Computed values

- Bi3Sb3S2Te7 (P1), sheet, 2 layers: optB86b-vdW hole conductivity effective mass (directional harmonic mean) 0.825 mₑ
- Re2SSeTe2 (P-1): r2SCAN meta-GGA hole conductivity effective mass (directional harmonic mean) 0.581 mₑ
- GaAl₂Li₃S₆ (Cm): DFT (PBEsol) (remark: doubtful) hole conductivity effective mass (directional harmonic mean) 0.609 mₑ
- AuHgS (C2/m): SCAN+rVV10 (remark: doubtful) hole conductivity effective mass (directional harmonic mean) 0.367 mₑ
- NH₄At (P4̄3m): DFT-LDA hole conductivity effective mass (directional harmonic mean) 0.784 mₑ
- NiO2 (R-3m), sheet, 3 layers: rVV10 (remark: doubtful: two programs disagree under rVV10) hole conductivity effective mass (directional harmonic mean) 2.982 mₑ
- BSe (R3m): TASK hole conductivity effective mass (directional harmonic mean) 0.730 mₑ
- ordered Al₀.₅In₀.₅B₃N₃P (C2): vdW-DF-cx (remark: doubtful) hole conductivity effective mass (directional harmonic mean) 2.376 mₑ
- ordered PdSi₂.₅Ge₀.₅P₂ (P1): HISS hole conductivity effective mass (directional harmonic mean) 0.308 mₑ, alloy formation enthalpy from the P1 parent compounds PdSi₃P₂ and PdGe₃P₂ 12.06 meV per atom
- BiAlNi₂Ti₂ (I4̄2d): r2SCAN meta-GGA (remark: doubtful) hole conductivity effective mass (directional harmonic mean) 1.578 mₑ
- Mg₆S₅Se (R3): r2SCAN meta-GGA hole conductivity effective mass (directional harmonic mean) 0.809 mₑ
- PbO (P6₃mc), atomically thin sheet, 1-layer: rVV10 hole conductivity effective mass (directional harmonic mean) 1.499 mₑ
- TaCa₃N₃ (Cmcm): BLYP (remark: doubtful) hole conductivity effective mass (directional harmonic mean) 0.616 mₑ
- ordered LiAlSe₁.₅S₀.₅ (C2): r2SCAN meta-GGA (remark: doubtful) hole conductivity effective mass (directional harmonic mean) 0.670 mₑ
- InCdZnCuS₄ (I4̄): HSE06 hybrid DFT hole conductivity effective mass (directional harmonic mean) 0.573 mₑ, alloy formation enthalpy from the I4̄2m parent compounds CuCd₂InS₄ and CuZn₂InS₄ 0.420 meV per atom
- Ga₂Se₂S₃ (Cm): HLE17 (remark: doubtful) hole conductivity effective mass (directional harmonic mean) 1.722 mₑ
- Sr3P2 (P-3m1): r2SCAN meta-GGA hole conductivity effective mass (directional harmonic mean) 0.431 mₑ
- CuTeSeCl (P2₁/c), atomically thin sheet, 2 monolayers: rVV10 hole conductivity effective mass (directional harmonic mean) 0.893 mₑ
- VNbTaO₆ (Cm): r2SCAN meta-GGA (remark: doubtful) hole conductivity effective mass (directional harmonic mean) 5.407 mₑ
- ordered Hf₀.₆Zr₀.₄S₀.₈Se₁.₂ (Cm), atomically thin sheet, 1-layer: rVV10 hole conductivity effective mass (directional harmonic mean) 0.205 mₑ
- ordered Ba₀.₅Ca₀.₅TiO₃ (Pmm2): DFT (PBEsol) hole conductivity effective mass (directional harmonic mean) 1.236 mₑ
- YSI (Pmmn), atomically thin sheet, 2 monolayers: r2SCAN+D3(BJ)-ATM+SOC hole conductivity effective mass (directional harmonic mean) 0.528 mₑ
- ordered GaP₀.₂As₀.₆Sb₀.₂ (Imm2): r2SCAN meta-GGA hole conductivity effective mass (directional harmonic mean) 0.122 mₑ
- Al3InO4 (Amm2): DFT (PBEsol) hole conductivity effective mass (directional harmonic mean) 0.955 mₑ, frequency of the highest optical mode at Γ in the computed cell 700.4 cm-1